Simulation summary

## half-Heusler NiYSb, pressure: 3 GPa
rSCAN results
computed band gap: 0.42 eV

## intermetallic TiNi2Al (space group Fm-3m)
MACE-MPA-0 (machine-learned potential) results
formation energy: -0.62 eV per atom